DFT results

| crystal | space group | system | theory | remark | defect formation energy [eV] |
|---|---|---|---|---|---|
| In12GaSn3 intermetallic | P4/mmm | neutral missing In atom (site 1 of 5), vs. pure elements, 32 atoms/cell | DFT-PBEsol | doubtful | 0.32 |